Formula; Space group; System; Functional; Remark; Result
Rb₂Ir₂Pt₂GeSiAs₂; C2; -; PBEsol; -; "volumetric mass density 8.90 g/cm^3; decomposition energy ΔEd (compound minus competing phases) 90 meV atom⁻¹; total DOS at the Fermi energy 0.29 per eV per atom"
CuAlTeS; I212121; -; HSE06 with spin-orbit coupling where it matters, averaged at 300 K, over all directions; -; HSE06 mean hole effective mass mh* 0.56 m_e
Sm₂Pt₃Ge₅; Ibam; -; r2SCAN; -; minimum site-exchange energy of two unlike atoms 1.17 eV
PbMoO4; I41/amd; -; r2SCAN; -; total magnetic moment per atom 0.00 μB per atom
Sc₂Ti₃B₂C₄; P6₃/mmc; (101̄8) slab; r2SCAN; -; specific surface energy 2.68 J/m^2
SrUPt₂; Pmmn; -; r2SCAN; -; total magnetic moment per atom 0.00 μB per atom
Ni₂Cu₂Zn₃Ge; P4/mmm; -; r²SCAN+rVV10; -; total magnetic moment per atom 0.00 μB per atom
Hf7TeO16; Pc; -; r2SCAN; -; total magnetic moment per atom 0.00 μB per atom
CsSc16Hf6Te36; R3; -; r²SCAN+rVV10; -; bulk modulus 38 GPa
Ni₁₆Ge₁₅Te; Pm; -; r2SCAN; -; V/N 13.7 A^3/atom
MgHf₆N₃S₆; P3̄1m; -; r2SCAN; -; formation energy -1.78 eV per atom
PbMn₈Si₁₅O₄₀; P1̄; -; r²SCAN+U; the magnetic order is undecided; "site magnetic moment (max.) 4.19 μB; magnetization 0.00 T; FM stabilisation energy against the most favourable competing order -2.7 meV per magnetic atom"